First-principles data

HSE06 + spin-orbit coupling run on ZnS1−xSex (x = 0.9375)/MgS heterostructure, (001) orientation, at the in-plane lattice constant of GaAs finished: electron barrier from the first layer into the second = 0.558 eV, hole barrier from the first layer into the second = 1.636 eV, theoretical first layer's gap = 2.340 eV, theoretical second layer's gap = 4.534 eV
r2SCAN with HSE06 band edges run on GdSi2/Si (100) contact, with segregated Ga (remark: this method failed its lab check; 4f levels left out) finished: electron barrier = 0.54 eV, hole barrier = 0.58 eV
r2SCAN with HSE06 band edges run on TaTi gate on a-Al2O3 (remark: a learned potential made the glass; doubtful) finished: hole barrier = 4.626 eV
r2SCAN+rVV10 run on P63/mmc NiSb(10-10) on Pnma Sb2S3(101) finished: shortest distance across = 2.18 Å, interface dipole = -0.11 eV